Relaxed structures from a DFT study of these cases:
- bis(ethylcyclopentadienyl)ruthenium adsorbed on a full inhibitor layer of (dimethylamino)trimethylsilane (bound by SiMe3(NMe2) + H* → SiC3H9* + C2H7N; 3.3 per nm²) on Si0.5Ge0.5(100), with OH on each dimer's Si and H on its Ge, on alternate sides of the row
- the reaction Ge-H* + Ru(EtCp)2 → Ge-Ru(EtCp)* + EtCpH (Ru(EtCp)2 = bis(ethylcyclopentadienyl)ruthenium) at a full inhibitor layer of (dimethylamino)trimethylsilane (bound by SiMe3(NMe2) + H* → SiC3H9* + C2H7N; 3.3 per nm²) on Si0.5Ge0.5(100), with OH on each dimer's Si and H on its Ge, on alternate sides of the row
- the reaction O-[C3H9Si]* + Ru(EtCp)2 → O-Ru(EtCp)* + [C3H9Si]EtCp (Ru(EtCp)2 = bis(ethylcyclopentadienyl)ruthenium) at a full inhibitor layer of (dimethylamino)trimethylsilane (bound by SiMe3(NMe2) + H* → SiC3H9* + C2H7N; 3.3 per nm²) on Si0.5Ge0.5(100), with OH on each dimer's Si and H on its Ge, on alternate sides of the row
- bis(ethylcyclopentadienyl)ruthenium adsorbed on a full inhibitor layer of (dimethylamino)trimethylsilane (bound by SiMe3(NMe2) + H* → SiC3H9* + C2H7N; 3.3 per nm²), less one molecule per cell, on Si0.5Ge0.5(100), with OH on each dimer's Si and H on its Ge, on alternate sides of the row
- the reaction O-H* + Ru(EtCp)2 → O-Ru(EtCp)* + EtCpH (Ru(EtCp)2 = bis(ethylcyclopentadienyl)ruthenium) at a full inhibitor layer of (dimethylamino)trimethylsilane (bound by SiMe3(NMe2) + H* → SiC3H9* + C2H7N; 3.3 per nm²), less one molecule per cell, on Si0.5Ge0.5(100), with OH on each dimer's Si and H on its Ge, on alternate sides of the row
- the reaction Ge-H* + Ru(EtCp)2 → Ge-Ru(EtCp)* + EtCpH (Ru(EtCp)2 = bis(ethylcyclopentadienyl)ruthenium) at a full inhibitor layer of (dimethylamino)trimethylsilane (bound by SiMe3(NMe2) + H* → SiC3H9* + C2H7N; 3.3 per nm²), less one molecule per cell, on Si0.5Ge0.5(100), with OH on each dimer's Si and H on its Ge, on alternate sides of the row
- the reaction O-[C3H9Si]* + Ru(EtCp)2 → O-Ru(EtCp)* + [C3H9Si]EtCp (Ru(EtCp)2 = bis(ethylcyclopentadienyl)ruthenium) at a full inhibitor layer of (dimethylamino)trimethylsilane (bound by SiMe3(NMe2) + H* → SiC3H9* + C2H7N; 3.3 per nm²), less one molecule per cell, on Si0.5Ge0.5(100), with OH on each dimer's Si and H on its Ge, on alternate sides of the row

They can include metastable forms and reference structures, such as a clean host or a free molecule. Learned potentials proposed many of the starting structures, and made any amorphous part.

A slab (C23Ge28H66O4RuSi31), relaxed in r2SCAN+rVV10 with the first 32 atoms held:
153
Lattice="11.0667 0 0 0 11.0667 0 0 0 32.5" pbc="T T F"
H 3.598 0.842 6.015
H 9.121 0.841 6.005
H 4.704 1.916 6.021
H 10.257 1.954 6.036
H 0.807 3.582 6.037
H 6.372 3.599 6.016
H 1.93 4.685 6.029
H 7.483 4.721 6.046
H 9.133 6.326 6.044
H 3.584 6.371 6
H 4.724 7.489 6.036
H 10.237 7.505 6.044
H 0.831 9.102 6.049
H 6.342 9.119 6.042
H 1.928 10.234 6.016
H 7.467 10.225 6.018
Ge 2.767 0 6.959
Ge 8.3 0 6.959
Si 0 2.767 6.959
Ge 5.533 2.767 6.959
Ge 2.767 5.533 6.959
Si 8.3 5.533 6.959
Si 0 8.3 6.959
Si 5.533 8.3 6.959
Si 1.383 1.383 8.343
Ge 6.917 1.383 8.343
Si 4.15 4.15 8.343
Ge 9.683 4.15 8.343
Si 1.383 6.917 8.343
Si 6.917 6.917 8.343
Ge 4.15 9.683 8.343
Ge 9.683 9.683 8.343
Si 2.721 2.811 9.67
Si 0.047 5.515 9.706
Ge 5.54 5.529 9.724
Ge 2.755 8.276 9.742
Si 8.258 8.302 9.683
Si 5.545 11.048 9.715
Ge 0.002 0.043 9.762
Ge 8.336 2.739 9.787
Ge 4.108 1.389 10.981
Ge 9.658 6.903 10.99
Si 1.367 4.129 11.133
Si 6.944 4.161 11.068
Si 1.397 9.696 11.062
Si 9.724 1.403 11.227
Ge 4.16 6.911 11.218
Ge 6.907 9.661 11.157
Si 2.759 0 12.36
Ge 5.53 2.775 12.36
Si 8.288 5.543 12.378
Ge 11.048 8.321 12.374
Si 0.044 2.772 12.584
Ge 2.727 5.485 12.616
Si 5.542 8.295 12.626
Ge 8.345 11.054 12.609
Si 1.447 1.294 13.842
Si 4.094 9.771 13.809
Ge 6.829 1.409 13.901
Ge 9.664 4.251 13.877
Si 6.972 6.829 13.857
Ge 1.275 6.965 13.937
Si 9.774 9.628 13.912
Ge 4.23 4.082 13.955
Si 4.998 0.45 15.101
Ge 3.274 2.172 15.135
Ge 7.788 3.289 15.1
Si 6.1 5.023 15.139
Ge 8.787 7.798 15.093
Ge 2.262 8.882 15.061
Si 0.523 10.572 15.096
Si 10.525 6.065 15.215
H 2.938 5.926 16.035
H 10.661 2.644 16.121
H 5.29 8.171 16.061
H 8.358 8.2 16.515
H 2.597 8.62 16.535
H 8.312 0.341 16.551
H 2.902 2.475 16.598
H 8.122 2.973 16.562
O 5.347 0.052 16.67
O 5.845 5.314 16.736
O 0.278 10.855 16.693
O 10.873 5.694 16.772
H 5.538 10.186 16.831
C 3.09 5.849 17.115
C 5.29 8.034 17.147
C 10.798 2.509 17.198
H 0.76 2.797 17.43
H 2.857 4.82 17.403
H 6.291 8.256 17.53
C 8.682 0.262 17.577
Si 4.826 6.289 17.602
H 2.359 6.507 17.586
H 4.574 8.721 17.598
Si 10.475 0.756 17.715
H 10.131 3.216 17.691
H 10.348 8.557 17.858
H 8.554 10.288 17.892
H 8.075 6.286 17.989
H 8.031 0.884 18.199
H 6.569 3.081 18.275
Si 10.535 6.122 18.339
H 5.572 1.64 18.535
H 0.886 8.173 18.466
H 4.856 3.244 18.595
H 8.498 4.712 18.647
C 10.891 7.935 18.573
H 3.201 10.573 18.564
C 8.737 5.778 18.694
C 5.745 2.667 18.857
H 5.831 10.466 19.139
H 0.363 4.066 19.446
H 1.579 5.348 19.433
C 5.047 6.085 19.434
C 0.011 0.505 19.456
C 0.513 5.143 19.536
C 3.636 10.163 19.466
H 1.086 0.685 19.552
H 10.584 8.24 19.578
H 6.102 6.065 19.713
H 8.489 6.129 19.7
H 4.573 5.182 19.822
C 5.035 10.101 19.769
H 10.869 10.563 19.817
H 4.587 6.945 19.932
H 3.072 2.73 20.004
H 10.564 1.206 20.123
H 7.886 9.814 20.207
C 6.038 2.737 20.349
H 6.926 2.139 20.582
H 6.291 3.768 20.627
H 0.224 5.431 20.552
H 1.855 9.49 20.649
C 2.927 9.589 20.567
C 3.506 2.362 20.923
C 5.198 9.492 21.055
Ru 4.045 0.277 21.235
C 4.908 2.275 21.215
C 7.68 9.961 21.269
H 7.493 11.026 21.427
H 6.69 8.07 21.529
C 3.887 9.187 21.546
C 6.487 9.132 21.725
H 8.581 9.686 21.821
C 2.775 1.859 22.043
H 1.7 1.791 22.118
C 5.027 1.718 22.531
H 3.67 8.716 22.494
H 6.359 9.219 22.807
C 3.717 1.46 23.039
H 5.957 1.53 23.047
H 3.481 1.043 24.006

A slab (C9Ge28H48O4Si31), relaxed in r2SCAN+rVV10 with the first 32 atoms held:
120
Lattice="11.0667 0 0 0 11.0667 0 0 0 27.5" pbc="T T F"
H 3.598 0.842 6.015
H 9.121 0.841 6.005
H 4.704 1.916 6.021
H 10.257 1.954 6.036
H 0.807 3.582 6.037
H 6.372 3.599 6.016
H 1.93 4.685 6.029
H 7.483 4.721 6.046
H 9.133 6.326 6.044
H 3.584 6.371 6
H 4.724 7.489 6.036
H 10.237 7.505 6.044
H 0.831 9.102 6.049
H 6.342 9.119 6.042
H 1.928 10.234 6.016
H 7.467 10.225 6.018
Ge 2.767 0 6.959
Ge 8.3 0 6.959
Si 0 2.767 6.959
Ge 5.533 2.767 6.959
Ge 2.767 5.533 6.959
Si 8.3 5.533 6.959
Si 0 8.3 6.959
Si 5.533 8.3 6.959
Si 1.383 1.383 8.343
Ge 6.917 1.383 8.343
Si 4.15 4.15 8.343
Ge 9.683 4.15 8.343
Si 1.383 6.917 8.343
Si 6.917 6.917 8.343
Ge 4.15 9.683 8.343
Ge 9.683 9.683 8.343
Si 2.72 2.81 9.671
Si 0.048 5.514 9.703
Ge 5.539 5.528 9.726
Ge 2.754 8.277 9.741
Si 8.258 8.302 9.683
Si 5.544 11.05 9.713
Ge 0.003 0.043 9.765
Ge 8.335 2.74 9.786
Ge 4.11 1.389 10.983
Ge 9.659 6.9 10.987
Si 1.364 4.128 11.132
Si 6.942 4.159 11.07
Si 1.401 9.697 11.065
Si 9.722 1.405 11.228
Ge 4.157 6.913 11.218
Ge 6.907 9.666 11.154
Ge 5.53 2.772 12.367
Si 8.289 5.541 12.374
Ge 11.05 8.318 12.369
Si 2.767 11.065 12.366
Si 0.04 2.774 12.586
Ge 2.722 5.485 12.615
Si 5.54 8.303 12.62
Ge 8.341 11.06 12.611
Si 1.449 1.295 13.839
Si 6.972 6.841 13.84
Si 4.102 9.77 13.824
Ge 6.825 1.408 13.917
Ge 9.657 4.251 13.885
Ge 1.272 6.964 13.938
Si 9.773 9.627 13.899
Ge 4.224 4.084 13.954
Si 4.998 0.448 15.13
Ge 3.273 2.171 15.134
Ge 7.772 3.3 15.109
Si 6.091 5.048 15.121
Ge 8.777 7.809 15.09
Ge 2.266 8.878 15.064
Si 0.521 10.568 15.081
Si 10.516 6.071 15.214
H 10.608 2.599 16.107
H 2.994 6.024 16.061
H 8.325 8.227 16.502
H 2.619 8.614 16.535
H 2.894 2.481 16.592
H 8.079 2.987 16.58
H 5.225 8.284 16.559
O 5.322 0.1 16.716
O 5.852 5.378 16.708
O 0.253 10.846 16.669
H 8.299 0.339 16.847
O 10.866 5.699 16.769
H 5.538 10.257 16.945
C 3.088 5.836 17.134
C 10.802 2.514 17.18
H 2.809 4.794 17.308
H 0.756 2.861 17.354
H 2.354 6.471 17.63
C 5.25 7.989 17.614
H 10.122 3.206 17.676
Si 4.818 6.171 17.719
C 8.771 0.276 17.832
Si 10.568 0.765 17.76
H 10.398 8.556 17.838
H 8.064 6.407 18.011
H 6.257 8.17 18.001
H 4.541 8.611 18.165
H 8.665 10.314 18.186
Si 10.511 6.122 18.332
H 8.197 0.922 18.502
H 8.431 4.761 18.501
H 0.903 8.139 18.5
C 10.9 7.928 18.576
C 8.705 5.807 18.659
H 1.406 0.745 19.317
C 0.339 0.526 19.403
H 1.529 5.223 19.381
C 5.056 5.518 19.442
H 0.216 4.05 19.489
H 4.869 4.442 19.47
C 0.454 5.113 19.532
H 10.569 8.25 19.567
H 8.468 6.059 19.697
H 6.07 5.694 19.804
H 0.234 10.57 19.77
H 4.36 5.996 20.136
H 10.987 1.199 20.157
H 0.227 5.46 20.545

A slab (C23Ge28H66O4RuSi31), relaxed in r2SCAN+rVV10 with the first 32 atoms held:
153
Lattice="11.0667 0 0 0 11.0667 0 0 0 32.5" pbc="T T F"
H 3.598 0.842 6.015
H 9.121 0.841 6.005
H 4.704 1.916 6.021
H 10.257 1.954 6.036
H 0.807 3.582 6.037
H 6.372 3.599 6.017
H 1.93 4.685 6.029
H 7.483 4.721 6.046
H 9.133 6.326 6.044
H 3.584 6.371 6
H 4.724 7.489 6.036
H 10.237 7.505 6.044
H 0.831 9.102 6.049
H 6.342 9.119 6.042
H 1.928 10.234 6.017
H 7.467 10.225 6.018
Ge 2.767 0 6.959
Ge 8.3 0 6.959
Si 0 2.767 6.959
Ge 5.533 2.767 6.959
Ge 2.767 5.533 6.959
Si 8.3 5.533 6.959
Si 0 8.3 6.959
Si 5.533 8.3 6.959
Si 1.383 1.383 8.343
Ge 6.917 1.383 8.343
Si 4.15 4.15 8.343
Ge 9.683 4.15 8.343
Si 1.383 6.917 8.343
Si 6.917 6.917 8.343
Ge 4.15 9.683 8.343
Ge 9.683 9.683 8.343
Si 2.723 2.805 9.667
Si 0.042 5.515 9.694
Ge 5.539 5.527 9.738
Ge 2.754 8.284 9.737
Si 8.25 8.312 9.683
Si 5.548 11.046 9.709
Ge 0.003 0.042 9.779
Ge 8.339 2.738 9.782
Ge 4.111 1.375 10.974
Ge 9.649 6.902 10.971
Si 1.357 4.125 11.111
Si 6.944 4.137 11.076
Si 1.421 9.703 11.079
Si 9.702 1.4 11.239
Ge 4.162 6.942 11.22
Ge 6.906 9.677 11.168
Ge 11.05 8.312 12.346
Ge 5.547 2.718 12.368
Si 8.276 5.551 12.362
Si 2.801 11.063 12.394
Si 0.037 2.77 12.569
Ge 2.714 5.494 12.568
Si 5.529 8.344 12.648
Ge 8.307 0.012 12.656
Si 1.464 1.311 13.823
Si 6.956 6.858 13.831
Ge 4.225 4.092 13.855
Ge 9.655 4.258 13.853
Ge 1.267 6.949 13.909
Si 9.79 9.624 13.876
Si 4.14 9.827 13.918
Ge 6.747 1.373 14.036
Ge 2.282 8.843 15.032
Si 0.568 10.548 15.043
Ge 3.278 2.245 15.1
Ge 7.752 3.342 15.059
Si 6.054 5.044 15.057
Ge 8.781 7.804 15.055
Si 10.506 6.075 15.181
Si 4.951 0.432 15.458
H 8.94 0.668 15.529
H 10.904 2.81 15.985
H 2.841 5.915 16.087
H 5.054 8.155 16.322
H 2.774 2.825 16.431
H 8.335 8.185 16.48
H 2.569 8.556 16.515
C 8.781 0.418 16.583
H 8.065 3.169 16.558
H 8.602 10.409 16.628
O 5.739 5.241 16.66
O 0.353 10.869 16.654
O 10.835 5.737 16.758
H 7.882 0.936 16.889
O 5.172 0.008 16.987
H 2.538 0.788 17.069
C 10.867 2.6 17.057
C 2.981 5.817 17.167
Si 10.38 0.846 17.409
H 2.641 4.816 17.442
C 5.238 7.893 17.37
H 0.778 2.85 17.469
H 10.135 3.287 17.483
H 6.311 8.03 17.533
Si 4.751 6.123 17.637
H 2.311 6.542 17.634
H 7.96 6.076 17.854
H 4.711 8.639 17.967
H 7.007 10.376 18.04
C 2.62 0.711 18.135
H 0.473 8.362 18.063
H 9.796 8.554 18.102
H 6.912 1.951 18.342
Si 10.408 6.15 18.296
H 2.393 9.575 18.415
C 10.626 7.991 18.536
C 8.633 5.685 18.621
H 8.483 4.603 18.658
H 2.914 2.823 18.778
C 2.57 10.543 18.856
C 2.838 1.776 19.028
C 7.156 10.82 19.023
Ru 4.546 0.363 19.14
C 6.668 1.184 19.066
C 10.467 0.616 19.262
H 8.217 10.723 19.285
H 0.382 4.166 19.387
H 4.842 4.392 19.357
C 5.021 5.473 19.371
C 0.413 5.247 19.535
H 1.457 5.563 19.508
H 0.347 1.008 19.635
H 8.322 6.1 19.585
H 10.672 8.234 19.602
H 10.383 10.641 19.578
H 9.667 1.189 19.74
H 6.039 5.636 19.729
H 6.227 8.11 19.664
C 6.23 10.217 20.046
H 4.326 5.919 20.088
C 2.759 10.829 20.234
C 2.972 1.188 20.332
C 6.051 1.451 20.291
H 1.784 8.164 20.29
H 3.544 8.199 20.286
H 0.028 5.454 20.539
C 6.32 8.796 20.505
H 8.493 8.676 20.556
H 5.781 2.423 20.679
C 5.771 0.184 20.898
C 2.661 8.398 20.894
C 7.645 8.527 21.228
H 5.492 8.579 21.186
H 3.15 1.727 21.252
C 2.635 9.85 21.356
H 7.685 7.499 21.595
H 2.67 7.716 21.746
H 5.292 0.042 21.858
H 1.687 10.055 21.869
H 7.77 9.199 22.08
H 3.417 10.03 22.1

A slab (C16Ge28H56O4RuSi31), relaxed in r2SCAN+rVV10 with the first 32 atoms held:
136
Lattice="11.0667 0 0 0 11.0667 0 0 0 32.5" pbc="T T F"
H 3.598 0.842 6.015
H 9.121 0.841 6.005
H 4.704 1.916 6.021
H 10.257 1.954 6.036
H 0.807 3.582 6.037
H 6.372 3.599 6.016
H 1.93 4.685 6.029
H 7.483 4.721 6.046
H 9.133 6.326 6.044
H 3.584 6.371 6
H 4.724 7.489 6.036
H 10.237 7.505 6.044
H 0.831 9.102 6.049
H 6.342 9.119 6.042
H 1.928 10.234 6.016
H 7.467 10.225 6.018
Ge 2.767 0 6.959
Ge 8.3 0 6.959
Si 0 2.767 6.959
Ge 5.533 2.767 6.959
Ge 2.767 5.533 6.959
Si 8.3 5.533 6.959
Si 0 8.3 6.959
Si 5.533 8.3 6.959
Si 1.383 1.383 8.343
Ge 6.917 1.383 8.343
Si 4.15 4.15 8.343
Ge 9.683 4.15 8.343
Si 1.383 6.917 8.343
Si 6.917 6.917 8.343
Ge 4.15 9.683 8.343
Ge 9.683 9.683 8.343
Si 2.72 2.813 9.671
Si 0.049 5.515 9.705
Ge 5.541 5.523 9.724
Ge 2.753 8.276 9.742
Si 8.259 8.304 9.683
Si 5.545 11.052 9.714
Ge 11.065 0.044 9.761
Ge 8.337 2.738 9.789
Ge 4.108 1.393 10.981
Ge 9.664 6.906 10.99
Si 1.365 4.129 11.136
Si 6.941 4.153 11.073
Si 1.392 9.698 11.057
Si 9.726 1.404 11.232
Ge 4.158 6.905 11.213
Ge 6.912 9.67 11.155
Si 2.752 0.003 12.349
Ge 5.531 2.765 12.376
Si 8.291 5.544 12.368
Ge 11.051 8.325 12.38
Si 0.046 2.771 12.593
Ge 2.726 5.482 12.621
Si 5.536 8.303 12.603
Ge 8.347 11.062 12.62
Si 6.973 6.85 13.826
Si 4.095 9.778 13.777
Si 1.459 1.295 13.85
Ge 6.824 1.399 13.927
Ge 9.659 4.255 13.879
Ge 1.281 6.971 13.945
Si 9.781 9.633 13.922
Ge 4.219 4.07 13.966
Ge 7.77 3.307 15.097
Si 6.096 5.056 15.097
Ge 8.772 7.807 15.092
Ge 2.289 8.887 15.063
Si 0.538 10.571 15.106
Si 5.038 0.368 15.151
Ge 3.307 2.132 15.152
Si 10.518 6.076 15.206
H 10.62 2.663 16.075
H 3.034 6.073 16.072
H 8.302 0.23 16.45
H 8.308 8.197 16.508
H 2.667 8.637 16.534
H 2.87 2.503 16.585
H 8.063 3.028 16.58
H 5.345 8.348 16.624
O 5.431 10.799 16.572
O 5.887 5.405 16.694
O 0.284 10.868 16.706
O 10.877 5.702 16.766
C 3.127 5.872 17.142
C 10.754 2.523 17.151
H 2.836 4.83 17.303
H 0.72 2.797 17.384
C 8.64 0.252 17.49
H 10.095 3.237 17.645
H 2.399 6.509 17.644
Si 10.419 0.773 17.665
Si 4.864 6.173 17.72
C 5.291 8.005 17.659
H 10.26 8.573 17.909
H 8.491 10.313 17.895
H 7.964 0.925 18.024
H 8.086 6.299 17.969
H 6.252 8.198 18.152
H 4.45 8.523 18.186
Si 10.539 6.141 18.323
H 0.865 8.217 18.307
C 10.898 7.957 18.547
Ru 5.002 10.457 18.461
H 3.475 1.762 18.65
H 8.505 4.742 18.667
C 8.742 5.809 18.691
C 3.975 1.02 19.256
C 10.932 0.574 19.448
H 4.942 4.383 19.395
H 1.583 5.311 19.388
C 5.116 5.463 19.421
H 6.06 1.824 19.456
H 0.316 4.084 19.453
C 0.512 5.156 19.522
H 10.711 8.246 19.586
H 2.394 10.518 19.552
H 0.828 1.048 19.651
C 5.341 1.05 19.68
H 8.493 6.185 19.688
H 10.992 10.592 19.745
C 3.399 10.859 19.747
H 6.13 5.63 19.787
H 2.854 7.908 19.81
H 10.191 1.058 20.092
H 4.415 5.891 20.139
C 5.59 10.914 20.439
H 0.257 5.473 20.538
C 4.386 10.151 20.51
C 2.906 8.131 20.879
H 6.539 10.628 20.872
H 5.06 8.208 21.049
H 2.033 8.736 21.13
C 4.197 8.856 21.238
H 2.823 7.188 21.422
H 4.205 9.059 22.316

A slab (C9Ge28H48O4Si31), relaxed in r2SCAN+rVV10 with the first 32 atoms held:
120
Lattice="11.0667 0 0 0 11.0667 0 0 0 27.5" pbc="T T F"
H 3.598 0.842 6.015
H 9.121 0.841 6.005
H 4.704 1.916 6.021
H 10.257 1.954 6.036
H 0.807 3.582 6.037
H 6.372 3.599 6.016
H 1.93 4.685 6.029
H 7.483 4.721 6.046
H 9.133 6.326 6.044
H 3.584 6.371 6
H 4.724 7.489 6.036
H 10.237 7.505 6.044
H 0.831 9.102 6.049
H 6.342 9.119 6.042
H 1.928 10.234 6.016
H 7.467 10.225 6.018
Ge 2.767 0 6.959
Ge 8.3 0 6.959
Si 0 2.767 6.959
Ge 5.533 2.767 6.959
Ge 2.767 5.533 6.959
Si 8.3 5.533 6.959
Si 0 8.3 6.959
Si 5.533 8.3 6.959
Si 1.383 1.383 8.343
Ge 6.917 1.383 8.343
Si 4.15 4.15 8.343
Ge 9.683 4.15 8.343
Si 1.383 6.917 8.343
Si 6.917 6.917 8.343
Ge 4.15 9.683 8.343
Ge 9.683 9.683 8.343
Si 2.72 2.811 9.672
Si 0.049 5.514 9.703
Ge 5.537 5.529 9.724
Ge 2.754 8.276 9.742
Si 8.259 8.303 9.683
Si 5.545 11.052 9.713
Ge 0.004 0.042 9.764
Ge 8.336 2.739 9.786
Ge 4.107 1.389 10.983
Ge 9.664 6.903 10.986
Si 1.363 4.128 11.134
Si 6.942 4.159 11.066
Si 1.4 9.695 11.067
Si 9.726 1.404 11.228
Ge 4.155 6.909 11.218
Ge 6.908 9.668 11.153
Ge 5.524 2.78 12.365
Si 8.29 5.543 12.365
Ge 11.053 8.315 12.376
Si 2.766 11.063 12.367
Si 0.042 2.77 12.591
Ge 2.718 5.483 12.621
Si 5.538 8.304 12.611
Ge 8.347 11.058 12.612
Si 1.45 1.288 13.847
Si 6.971 6.845 13.823
Si 4.106 9.77 13.817
Ge 6.833 1.421 13.905
Ge 9.656 4.256 13.877
Si 9.775 9.622 13.908
Ge 4.217 4.08 13.962
Ge 1.275 6.965 13.952
Si 5.025 0.434 15.118
Ge 3.284 2.151 15.142
Ge 7.76 3.325 15.101
Si 6.078 5.074 15.113
Ge 8.766 7.804 15.091
Ge 2.287 8.874 15.079
Si 0.531 10.554 15.09
Si 10.509 6.07 15.216
H 10.646 2.614 16.089
H 3.055 6.117 16.06
H 8.356 0.364 16.51
H 8.294 8.205 16.502
H 2.66 8.61 16.545
H 2.905 2.462 16.6
H 8.069 3.013 16.573
O 5.851 5.446 16.686
O 0.25 10.834 16.682
O 5.382 11.051 16.674
O 10.841 5.679 16.77
H 6.307 0.014 16.941
H 2.739 4.763 17.141
C 3.073 5.802 17.107
C 10.786 2.5 17.167
H 5.171 8.393 17.236
H 0.743 2.803 17.396
C 8.664 0.29 17.559
H 10.111 3.207 17.647
H 2.334 6.412 17.627
Si 10.474 0.752 17.7
Si 4.78 6.008 17.814
H 10.319 8.521 17.889
H 8.498 10.329 17.895
H 8.028 6.273 17.958
C 5.191 7.791 18.148
H 8.036 0.96 18.153
Si 10.479 6.082 18.338
H 0.851 8.116 18.496
H 8.441 4.678 18.566
H 6.19 7.883 18.585
C 10.854 7.888 18.6
C 8.677 5.742 18.657
H 4.48 8.242 18.846
H 4.778 3.918 19.126
C 4.975 4.97 19.347
H 1.501 5.079 19.279
C 0.03 0.486 19.43
H 1.101 0.7 19.484
C 0.437 5.062 19.519
H 0.118 4.02 19.55
H 10.547 8.185 19.608
H 8.407 6.054 19.671
H 5.984 5.046 19.757
H 10.94 10.529 19.77
H 10.588 1.155 20.129
H 4.273 5.285 20.123
H 0.319 5.473 20.526

A slab (C9Ge28H48O4Si31), relaxed in r2SCAN+rVV10 with the first 32 atoms held:
120
Lattice="11.0667 0 0 0 11.0667 0 0 0 27.5" pbc="T T F"
H 3.598 0.842 6.015
H 9.121 0.841 6.005
H 4.704 1.916 6.021
H 10.257 1.954 6.036
H 0.807 3.582 6.037
H 6.372 3.599 6.016
H 1.93 4.685 6.029
H 7.483 4.721 6.046
H 9.133 6.326 6.044
H 3.584 6.371 6
H 4.724 7.489 6.036
H 10.237 7.505 6.044
H 0.831 9.102 6.049
H 6.342 9.119 6.042
H 1.928 10.234 6.016
H 7.467 10.225 6.018
Ge 2.767 0 6.959
Ge 8.3 0 6.959
Si 0 2.767 6.959
Ge 5.533 2.767 6.959
Ge 2.767 5.533 6.959
Si 8.3 5.533 6.959
Si 0 8.3 6.959
Si 5.533 8.3 6.959
Si 1.383 1.383 8.343
Ge 6.917 1.383 8.343
Si 4.15 4.15 8.343
Ge 9.683 4.15 8.343
Si 1.383 6.917 8.343
Si 6.917 6.917 8.343
Ge 4.15 9.683 8.343
Ge 9.683 9.683 8.343
Si 2.72 2.811 9.672
Si 0.048 5.514 9.703
Ge 5.537 5.529 9.724
Ge 2.753 8.277 9.742
Si 8.259 8.303 9.683
Si 5.544 11.052 9.713
Ge 0.004 0.042 9.765
Ge 8.336 2.739 9.786
Ge 4.107 1.389 10.984
Ge 9.663 6.904 10.986
Si 1.363 4.128 11.134
Si 6.942 4.159 11.066
Si 1.401 9.696 11.068
Si 9.725 1.405 11.228
Ge 4.154 6.91 11.218
Ge 6.907 9.668 11.153
Ge 5.524 2.78 12.365
Si 8.29 5.543 12.365
Ge 11.053 8.317 12.377
Si 2.767 11.063 12.369
Si 0.041 2.771 12.59
Ge 2.717 5.485 12.62
Si 5.537 8.306 12.612
Ge 8.345 11.059 12.612
Si 1.448 1.289 13.846
Si 6.971 6.846 13.822
Si 4.106 9.77 13.822
Ge 6.831 1.421 13.906
Ge 9.654 4.255 13.878
Si 9.775 9.625 13.908
Ge 4.217 4.081 13.96
Ge 1.275 6.967 13.953
Si 5.02 0.441 15.122
Ge 3.279 2.155 15.14
Ge 7.759 3.325 15.102
Si 6.075 5.074 15.113
Ge 8.765 7.807 15.089
Ge 2.285 8.874 15.081
Si 0.531 10.557 15.092
Si 10.506 6.072 15.214
H 10.649 2.622 16.093
H 3.044 6.084 16.062
H 8.363 0.354 16.529
H 8.29 8.211 16.498
H 2.657 8.609 16.547
H 2.906 2.466 16.6
H 8.069 3.011 16.574
O 5.368 0.026 16.689
O 5.845 5.443 16.687
O 0.254 10.839 16.684
O 10.836 5.681 16.768
H 6.297 11.02 16.928
C 3.064 5.788 17.114
C 10.788 2.506 17.172
H 2.724 4.751 17.168
H 5.14 8.38 17.221
H 0.744 2.813 17.402
C 8.674 0.291 17.578
H 2.332 6.411 17.626
Si 10.484 0.757 17.706
H 10.109 3.21 17.651
Si 4.774 6.001 17.815
H 10.319 8.532 17.876
H 8.512 10.334 17.925
H 8.025 6.318 17.959
C 5.174 7.789 18.14
H 8.044 0.966 18.165
Si 10.474 6.095 18.333
H 8.421 4.708 18.536
H 0.857 8.121 18.463
C 8.667 5.767 18.648
H 6.177 7.891 18.564
C 10.86 7.9 18.584
H 4.467 8.243 18.839
H 4.817 3.906 19.117
C 4.977 4.963 19.347
H 1.49 5.113 19.308
C 0.059 0.495 19.431
H 1.125 0.734 19.479
H 0.117 4.032 19.545
C 0.422 5.079 19.525
H 10.569 8.205 19.593
H 8.402 6.064 19.667
H 5.975 5.068 19.775
H 10.995 10.532 19.764
H 10.607 1.149 20.137
H 4.251 5.251 20.112
H 0.276 5.483 20.531
